Computed values

Q: What does GGA-PBE give for the (101) surface plane of CaCo2As2 (No. 139) (t_film = 3.7 Å)?
A: The net magnetic moment μ is 0.03 Bohr magnetons per atom.

Task: estimate the DFT-LDA result for the (101) surface plane of PdNi2 (No. 139) (t_film = 10.3 Å).
Answer: net magnetic moment μ 0.58 Bohr magnetons per atom

Task: estimate the GGA-PBEsol result for the (010) surface plane of CoFe (No. 65) (t_film = 4.0 Å).
Answer: net magnetic moment μ 2.28 Bohr magnetons per atom

Q: What does WC give for the (001) surface plane of Fe2Pt3Ni (No. 10) (t_film = 13.2 Å)?
A: The net magnetic moment μ is 1.32 Bohr magnetons per atom.

Q: What does revPBE give for CoAgCu3 (Imm2)?
A: The net magnetic moment μ is 0.32 Bohr magnetons per atom.

Task: estimate the GGA-PBEsol result for the (11-20) surface plane of Ru2RhCo2 (No. 160) (t_film = 5.2 Å).
Answer: net magnetic moment μ 0.64 Bohr magnetons per atom

Q: What does GGA-PBE give for a (001) film of MoFe2B4 (~12 Å thick, outermost Fe replaced by Os)?
A: The net magnetic moment μ is 0.08 Bohr magnetons per atom.

Q: What does GGA-PBE give for the (100) surface plane of Ni3Fe (No. 139) (t_film = 7.1 Å)?
A: The net magnetic moment μ is 1.22 Bohr magnetons per atom.

Task: estimate the DFT-LDA result for the (11-20) surface plane of L11 CoPt (No. 166) (t_film = 6.7 Å).
Answer: net magnetic moment μ 1.10 Bohr magnetons per atom

Task: estimate the GGA-PBE result for a (110) film of iron rhodium (FeRh) (slab thickness of about 10 Å).
Answer: net magnetic moment μ 2.12 Bohr magnetons per atom

Q: What does DFT-LDA give for a sheet of cobalt dichloride (CoCl2) (No. 164) (N = 3 layers)?
A: The net magnetic moment μ is 1.00 Bohr magnetons per atom.

Task: estimate the SCAN result for ZnVF5 (No. 15).
Answer: net magnetic moment μ 0.29 Bohr magnetons per atom